Simulation summary

## BaMgTe2O7 (No. 40)
DFT (PBEsol) results
remark: doubtful: it includes the strain energy of another functional's geometry
energy of formation: -1.89 eV/atom